Formula, System, Theory, Remark, Reaction energy [eV]
otherwise clean Ge(001) surface in its 2×1 reconstruction under −1.5% in-plane strain, "reaction PH2* → PH* + H* (decomposition of an adsorbed fragment; the group's H moves to a surface Ge atom that is two bonds from its site, and its P atom bonds to a surface Ge atom that is two bonds from its site) at the two atoms of one dimer (Ge-PH2 and Ge-H), periodic surface cell, 2.48 nm²", r²SCAN+rVV10, "not checked against measurements; a state with two lone dangling bonds may have a lower, spin-polarized form", 0.41